Formula & Space group & Case & Method & Volume [Å³/atom] \\
\hline
monoclinic Nb4SiCN2 & C2/m, #12 & (001) in-plane biaxial strain of +3% & DFT (LDA) & 13.5 \\
monoclinic CoPd2NiGe4 & Pm, #6 & (001) in-plane biaxial strain of -0.5% & MACE-MPA-0 (machine-learned potential) & 14.8 \\
cubic TiBr2 & Fm-3m, #225 & - & PET-OMat-S (machine-learned potential) & 24.8 \\
Al2AsSb & P3m1 & -2% biaxial strain in the (0001) plane & PET-OMat-S (machine-learned potential) & 26.0 \\
hexagonal Zr3RhCo2Tl3 & P-62c, #190 & - & DFT (PBE) & 19.0 \\
tetragonal MgLuIn3Tl3 & P-4m2, #115 & (001) in-plane biaxial strain of -0.5% & DFT (PBEsol) & 24.6 \\
orthorhombic Pb3Ga5 & C222, #21 & - & DFT (PBEsol) & 23.2 \\
tetragonal InSe & I4/mcm, #140 & - & LAK & 31.1 \\
Li2PbIn & I4/mmm & - & PET-MAD-S 1.6 (machine-learned potential) & 20.8 \\
hexagonal BiCu & P63/mmc, #194 & - & rVV10 & 22.5 \\
tetragonal Eu4Hf3TiO12 & P4/mmm, #123 & - & PBE+U & 13.7 \\
monoclinic NbW2MoSi8 & P2/m, #10 & (010) in-plane biaxial strain of +1.5% & PET-MAD-S 1.6 (machine-learned potential) & 13.9 \\